At the RPBE+D3 level, the (11-20) wurtzite GaP surface (slab thickness = 15.3 Å) shows an ionisation energy of 5.25 eV. In experiments on GaP (F-43m), the ionisation energy is 6 eV (approximate). At the PBEsol+D3(BJ) level, a sheet of Sn2GeSSe5 in No. 8 (layer count 2) (remark: doubtful) shows an ionisation energy of 5.83 eV. At the r²SCAN level, the (10-10) PbZnSSe surface in No. 186 (slab thickness = 10.2 Å) shows an ionisation energy of 5.44 eV. At the PW91 level, the (001) surface of rock-salt ScN in Fm-3m (8.9 Å film) shows an ionisation energy of 3.25 eV. At the GGA-PBEsol level, the (11-20) surface plane of calcium beryllium arsenide CaBe2As2 in No. 164 (slab thickness = 5.8 Å) shows an ionisation energy of 4.20 eV. According to GGA-PBEsol, the (10-10) hexagonal diamond Si surface in No. 194 (10.0 Å slab, dangling bonds saturated with H) has an ionisation energy of 4.52 eV. At the GGA-PBEsol level, the (111) vacancy-ordered double perovskite Cs2TeCl6 surface (slab thickness = 18.1 Å) shows an ionisation energy of 6.06 eV. According to r²SCAN, a sheet of Pt2Pd2Se4Te3S (remark: doubtful) has an ionisation energy of 5.33 eV. According to GGA-PBE, the (100) monoclinic InGaO3 surface in No. 12 (slab thickness = 12.7 Å) has an ionisation energy of 6.67 eV. At the PW91 level, the (11-20) surface plane of gallium aluminum oxide GaAlO3 in No. 148 (slab thickness = 4.9 Å) shows an ionisation energy of 6.87 eV. At the PBE+D3 level, the (100) beta-NaFeO2-type ZnGeN2 surface (slab thickness = 11.0 Å) shows an ionisation energy of 5.25 eV. According to GGA-PBE, a sheet of lead bromide PbBr2 has an ionisation energy of 7.02 eV.